Computed values

Within DD-PBE0 on HSE06 geometries, a H interstitial adjacent to a Ga substitutional on Al in w-AlN (charge 0, spin 1/2, about Cs symmetry, nucleus: H with 3 Al at 1.97 Å and 3 N at 2.11 to 2.12 Å, part of the defect and with the most spin) (remark: this charge is never the stable one) is found to have an isotropic ¹H hyperfine coupling a of 1161 MHz, an axial ¹H hyperfine coupling b (A∥ = a + 2b) of -0.18 MHz and a net spin on the atom (in its Voronoi cell) of 0.543 electrons.
Within hybrid DFT (HSE06), a H interstitial in tetragonal ZrSiO₄ in I4₁/amd (charge 0, spin 1/2, about C1 symmetry, nucleus: H with 1 O at 0.99 Å and 1 Zr at 2.53 Å, part of the defect, 2.53 Å from the atom with the most spin) (remark: this charge is never the stable one) is found to have an isotropic ¹H hyperfine coupling a of 6.47 MHz, an axial ¹H hyperfine coupling b (A∥ = a + 2b) of 4.77 MHz, a net spin on the atom (in its Voronoi cell) of 0.020 electrons, a net s spin on the atom (in its PAW sphere) of 0.001 electrons and a net p spin on the atom (in its PAW sphere) of 0.001 electrons.
Within hybrid DFT (HSE06), a H interstitial adjacent to an O substitutional on N in zincblende BN (charge +1, spin 1/2, about C3v symmetry, nucleus: H with 1 O at 1.14 Å and 1 B at 1.22 Å, part of the defect and with the most spin) (remark: this charge is never the stable one) is found to have an isotropic ¹H hyperfine coupling a of 431 MHz, an axial ¹H hyperfine coupling b (A∥ = a + 2b) of 53.0 MHz, a net spin on the atom (in its Voronoi cell) of 0.287 electrons, a net s spin on the atom (in its PAW sphere) of 0.108 electrons and a net p spin on the atom (in its PAW sphere) of 0.043 electrons.
A H interstitial adjacent to a P vacancy in cubic InP in F4̄3m (charge +1, spin 1/2, about Cs symmetry, nucleus: H with 2 In at 2.03 Å, part of the defect, 3.34 Å from the atom with the most spin) was studied in DD-PBE0 on HSE06 geometries (remark: this charge is never the stable one), where its isotropic ¹H hyperfine coupling a equals 45.2 MHz, its axial ¹H hyperfine coupling b (A∥ = a + 2b) equals 2.39 MHz and its net spin on the atom (in its Voronoi cell) equals 0.090 electrons.
A H interstitial adjacent to an Y substitutional on Ge in alpha-quartz GeO₂ (charge +1, spin 1/2, about C1 symmetry, nucleus: H with 1 O at 0.99 Å, part of the defect, 2.55 Å from the atom with the most spin) was studied in DD-PBE0 on HSE06 geometries (remark: a lower, rearranged state exists), where its isotropic ¹H hyperfine coupling a equals 0.08 MHz, its axial ¹H hyperfine coupling b (A∥ = a + 2b) equals 4.21 MHz and its net spin on the atom (in its Voronoi cell) equals -0.001 electrons.
Within r²SCAN on HSE06 geometries, a H interstitial adjacent to a H interstitial in cubic Y₂O₃ (charge +1, spin 1/2, about C1 symmetry, nucleus: H with 1 O at 0.99 Å and 3 Y at 2.33 to 2.68 Å, part of the defect, 4.67 Å from the atom with the most spin) (remark: this charge is never the stable one) is found to have an isotropic ¹H hyperfine coupling a of -0.08 MHz, an axial ¹H hyperfine coupling b (A∥ = a + 2b) of 0.70 MHz and a net spin on the atom (in its Voronoi cell) of 0.000 electrons.
A H interstitial adjacent to substitutional Si in Ge-I (at the measured lattice, charge 0, spin 1/2, about C3v symmetry, nucleus: H with 1 Si at 1.59 Å and 1 Ge at 1.74 Å, part of the defect, 1.74 Å from the atom with the most spin) was studied in DD-PBE0 on HSE06 geometries (remark: this charge is never the stable one; probably depends on the cell's size), where its isotropic ¹H hyperfine coupling a equals -19.4 MHz, its axial ¹H hyperfine coupling b (A∥ = a + 2b) equals 7.02 MHz and its net spin on the atom (in its Voronoi cell) equals 0.049 electrons.
Within r²SCAN on HSE06 geometries, a H interstitial adjacent to an Al substitutional on Hf in orthorhombic HfO₂ in Pca2₁ (charge -1, spin 1/2, about C1 symmetry, nucleus: H with 1 O at 0.98 Å and 1 Hf at 2.38 Å, part of the defect, 2.74 Å from the atom with the most spin) (remark: this charge is never the stable one; the electron may be partly the host's own) is found to have an isotropic ¹H hyperfine coupling a of 21.0 MHz, an axial ¹H hyperfine coupling b (A∥ = a + 2b) of 1.57 MHz and a net spin on the atom (in its Voronoi cell) of 0.010 electrons.
Within PBEsol on HSE06 geometries, a H interstitial adjacent to a Ga vacancy in zincblende GaP in F4̄3m (charge 0, spin 1, about C3v symmetry, nucleus: H with 1 P at 1.41 Å, part of the defect, 2.86 Å from the atom with the most spin) is found to have an isotropic ¹H hyperfine coupling a of -0.21 MHz, an axial ¹H hyperfine coupling b (A∥ = a + 2b) of 0.58 MHz and a net spin on the atom (in its Voronoi cell) of 0.033 electrons.
Within hybrid DFT (HSE06), a H interstitial adjacent to a Ge substitutional on La in hexagonal La₂O₃ (charge +1, spin 1/2, about Cs symmetry, nucleus: H with 1 O at 0.98 Å and 4 La at 2.88 to 2.91 Å, part of the defect, 2.31 Å from the atom with the most spin) (remark: this charge is never the stable one) is found to have an isotropic ¹H hyperfine coupling a of -4.44 MHz, an axial ¹H hyperfine coupling b (A∥ = a + 2b) of 11.6 MHz, a net spin on the atom (in its Voronoi cell) of 0.104 electrons, a net s spin on the atom (in its PAW sphere) of -0.001 electrons and a net p spin on the atom (in its PAW sphere) of 0.005 electrons.
A H interstitial adjacent to an Y substitutional on Hf in tetragonal HfSiO₄ in I4₁/amd (charge -1, spin 1/2, about C1 symmetry, nucleus: H with 2 Si at 1.87 to 1.97 Å, 4 O at 1.90 to 2.11 Å and 1 Y at 2.71 Å, part of the defect and with the most spin) was studied in r²SCAN on HSE06 geometries (remark: this charge is never the stable one), where its isotropic ¹H hyperfine coupling a equals 1243 MHz, its axial ¹H hyperfine coupling b (A∥ = a + 2b) equals -4.52 MHz and its net spin on the atom (in its Voronoi cell) equals 0.583 electrons.
O on As's site next to interstitial H in zinc-blende GaAs in F-43m (charge +1, spin 1/2, about Cs symmetry, nucleus: H with 1 O at 0.99 Å, part of the defect, 2.26 Å from the atom with the most spin) was studied in DD-PBE0 on HSE06 geometries (remark: this charge is never the stable one), where its isotropic ¹H hyperfine coupling a equals -6.07 MHz, its axial ¹H hyperfine coupling b (A∥ = a + 2b) equals 18.1 MHz and its net spin on the atom (in its Voronoi cell) equals 0.216 electrons.